formula & system & theory & remark & C_Q(¹⁷O) [MHz] \\
\hline
low-density amorphous InGaZnO$_4$ (5.53 g/cm³) & O atom (bonded to 3 In and 1 Ga; 3.31 Å from the defect) at an O vacancy holding one H (charge -1; as H on metal; the missing O was bonded to 3 In and 1 Ga; nearest metals Ga at 1.9 Å, In at 2.6 Å, In at 2.7 Å, In at 3.1 Å and Ga at 3.2 Å) & LAK on r²SCAN geometries & such values missed their lab check; a learned potential made the glass; metals trap two of the electrons, and in HSE06 such forms are almost never as stable as charge +1; includes a lasting rearrangement of the glass & -1.98 \\
amorphous 4:2:3 indium-gallium-zinc oxide & O atom (bonded to 2 In and 1 Ga; to 3 In and 1 Ga without the defect; 3.41 Å from the defect) at interstitial H (charge -1; as a hydroxyl; nearest metals Zn at 2.4 Å, In at 2.6 Å, In at 2.6 Å, In at 3.0 Å and In at 3.0 Å) & HSE06 on r²SCAN geometries & such values missed their lab check; a learned potential made the glass; it may ionize in a larger cell; metals trap two of the electrons, and in HSE06 such forms are almost never as stable as charge +1; includes a lasting rearrangement of the glass & 2.77 \\